We ran SCAN+rVV10 on tetragonal CaIrAl3Ga3 (P4mm) and found that its density of states within about 0.4 eV of the Fermi level is 0.327 states/eV per atom. When monoclinic NbVO5 (P21/m) is calculated with LDA, the hole mass (harmonic mean over directions) is 2.067 m_e.